Nb6MnAl (Pm-3), neutral Al-on-Nb antisite, 32-atom cell by GGA-PBEsol → average outward displacement of the defect's nearest neighbors -0.005 angstrom, maximum displacement of a host atom from its unrelaxed position 0.061 angstrom
Cr<sub>6</sub>AlP (Pm-3), neutral v<sub>P</sub> defect, 32-atom cell by r²SCAN → average outward displacement of the defect's nearest neighbors -0.038 angstrom, maximum displacement of a host atom from its unrelaxed position 0.038 angstrom
Y<sub>8</sub>NSe<sub>3</sub>S<sub>3</sub> (R-3m), neutral S<sub>Se</sub> defect, 30-atom cell by r²SCAN → average outward displacement of the defect's nearest neighbors -0.070 angstrom, maximum displacement of a host atom from its unrelaxed position 0.083 angstrom
Ga<sub>3</sub>Al<sub>3</sub>N<sub>4</sub>P<sub>2</sub> (P3m1), neutral Ga<sub>P</sub> defect (site 1 of 2), 36-atom cell by r²SCAN → average outward displacement of the defect's nearest neighbors 0.029 angstrom, maximum displacement of a host atom from its unrelaxed position 0.201 angstrom
Zr<sub>3</sub>TaC<sub>2</sub>N<sub>2</sub> (R-3m), neutral v<sub>N</sub> defect, 32-atom cell by r²SCAN → average outward displacement of the defect's nearest neighbors 0.042 angstrom, maximum displacement of a host atom from its unrelaxed position 0.046 angstrom
LaCoZn (P31m), neutral v<sub>La</sub> defect, 27-atom cell by GGA-PBEsol → average outward displacement of the defect's nearest neighbors -0.004 angstrom, maximum displacement of a host atom from its unrelaxed position 0.153 angstrom
Mo4S2SeTe5 (P3m1), neutral Mo vacancy (site 3 of 4), 36-atom cell by r2SCAN+rVV10 → average outward displacement of the defect's nearest neighbors 0.011 angstrom, maximum displacement of a host atom from its unrelaxed position 0.214 angstrom
HgZn<sub>2</sub>S<sub>2</sub>Te (P3m1), neutral v<sub>Hg</sub> defect, 24-atom cell by r²SCAN → average outward displacement of the defect's nearest neighbors -0.182 angstrom, maximum displacement of a host atom from its unrelaxed position 0.233 angstrom
Ti5GeSi2 (Fmmm), neutral Ti vacancy (11-fold site), 32-atom cell by r²SCAN → average outward displacement of the defect's nearest neighbors -0.005 angstrom, maximum displacement of a host atom from its unrelaxed position 0.140 angstrom
In<sub>2</sub>BiTe (R-3m), neutral Bi<sub>In</sub> defect, 28-atom cell by r²SCAN → average outward displacement of the defect's nearest neighbors 0.086 angstrom, maximum displacement of a host atom from its unrelaxed position 0.132 angstrom
ZrCu<sub>7</sub>Al<sub>5</sub> (Cm), neutral v<sub>Al</sub> defect (next to 4 Al, 6 Cu and 2 Zr), 26-atom cell by r²SCAN → average outward displacement of the defect's nearest neighbors -0.047 angstrom, maximum displacement of a host atom from its unrelaxed position 0.144 angstrom
Zr<sub>10</sub>AlSnSb<sub>4</sub> (C2), neutral v<sub>Zr</sub> defect (6-fold site), 32-atom cell by r²SCAN → average outward displacement of the defect's nearest neighbors -0.124 angstrom, maximum displacement of a host atom from its unrelaxed position 0.146 angstrom
Sc<sub>5</sub>Pd<sub>4</sub>Si<sub>6</sub> (C2/m), neutral v<sub>Si</sub> defect (next to 2 Pd, 6 Sc and 1 Si), 30-atom cell by r²SCAN → average outward displacement of the defect's nearest neighbors -0.018 angstrom, maximum displacement of a host atom from its unrelaxed position 0.192 angstrom
Sc2Ru3In (Cmmm), neutral Sc vacancy, 24-atom cell by r²SCAN → average outward displacement of the defect's nearest neighbors -0.219 angstrom, maximum displacement of a host atom from its unrelaxed position 1.494 angstrom
MoOCl<sub>3</sub> (molybdenum oxytrichloride) (C2), neutral v<sub>Cl</sub> defect (site 1 of 3), 30-atom cell by r2SCAN+rVV10 → average outward displacement of the defect's nearest neighbors 0.184 angstrom, maximum displacement of a host atom from its unrelaxed position 0.242 angstrom
Mn<sub>5</sub>Co<sub>3</sub> (Cmmm), neutral v<sub>Co</sub> defect (next to 4 Co and 8 Mn), 32-atom cell by GGA-PBEsol (remark: doubtful) → average outward displacement of the defect's nearest neighbors -0.016 angstrom, maximum displacement of a host atom from its unrelaxed position 0.044 angstrom
KAgF<sub>4</sub> (potassium tetrafluoroargentate(III)) (I4/mcm), neutral v<sub>K</sub> defect, 24-atom cell by GGA-PBEsol → average outward displacement of the defect's nearest neighbors 0.194 angstrom, maximum displacement of a host atom from its unrelaxed position 0.521 angstrom
Mg2FeRh4Ge (P4/mmm), neutral Rh-on-Mg antisite (site 2 of 2), 32-atom cell by r²SCAN → average outward displacement of the defect's nearest neighbors 0.000 angstrom, maximum displacement of a host atom from its unrelaxed position 0.031 angstrom
Mo4SSeTe6 (Cm), neutral selenium-on-tellurium antisite (Se_Te) (site 3 of 6), cell size N_atoms = 24 by r2SCAN+rVV10 → average outward displacement of the defect's nearest neighbors -0.040 angstrom, maximum displacement of a host atom from its unrelaxed position 0.042 angstrom
Ti<sub>3</sub>Sn (Pm-3n), neutral v<sub>Ti</sub> defect, 32-atom cell by r²SCAN → average outward displacement of the defect's nearest neighbors 0.004 angstrom, maximum displacement of a host atom from its unrelaxed position 0.176 angstrom
In<sub>8</sub>P<sub>6</sub>AsSb (Pm), neutral Sb<sub>In</sub> defect (site 3 of 8), 32-atom cell by r²SCAN → average outward displacement of the defect's nearest neighbors 0.071 angstrom, maximum displacement of a host atom from its unrelaxed position 0.400 angstrom
FeAlSi (I4mm), neutral Si vacancy, 27-atom cell by GGA-PBEsol → average outward displacement of the defect's nearest neighbors -0.024 angstrom, maximum displacement of a host atom from its unrelaxed position 0.319 angstrom
WSe6ICl6 (P-1), neutral Se vacancy (site 2 of 3), 28-atom cell by r2SCAN+D3(BJ) → average outward displacement of the defect's nearest neighbors -0.646 angstrom, maximum displacement of a host atom from its unrelaxed position 1.034 angstrom
Ir<sub>2</sub>RhCo<sub>4</sub>Ni (P4/mmm), neutral v<sub>Ir</sub> defect (next to 8 Co and 4 Rh), 32-atom cell by GGA-PBEsol → average outward displacement of the defect's nearest neighbors -0.036 angstrom, maximum displacement of a host atom from its unrelaxed position 0.067 angstrom